Calculated properties

- P21/c Ba3As14(010) on R3m BaTiO3(11-20): r²SCAN+rVV10 work of separation (WoS) 0.29 J/m², closest atomic contact across the interface 1.78 Å, dipole potential step across the interface 0.52 eV
- monoclinic LaTaO4(001)/orthorhombic perovskite NaMgF3(001) interface: r²SCAN+rVV10 work of separation (WoS) 1.00 J/m², closest atomic contact across the interface 2.21 Å, dipole potential step across the interface -0.20 eV
- hexagonal Mg(0001)/orthorhombic V3B4(112) interface: r²SCAN+rVV10 work of separation (WoS) 2.45 J/m², closest atomic contact across the interface 2.27 Å, interfacial contact potential -0.91 eV
- Ta3B4 on CdZnTe2(001): DFT (r2SCAN) interfacial energy 1.49 J/m²